r2SCAN+rVV10 run on a-La2Hf2O7, reaction Hf-O + H2 → Hf-H + H-O of one molecule with one Hf-O bond, at one 1.98 Å bond picked for a low transition state, with the attacked Hf bonded to 6 O, and the leaving O to 1 Hf and 2 La at angles of 106° and 128° to the bond, at the transition state (remark: a learned potential made the glass; other bonds change too; the attacked bond doesn't fully break) finished: Hf···O separation of the attacked centre and the leaving atom = 2.12 Å, distance of the molecule's attacking hydrogen atom from the attacked hafnium atom = 2.83 Å, H(attacking)–H(transferred) distance = 1.20 Å, distance d(O–H) between the leaving and transferred atoms = 1.05 Å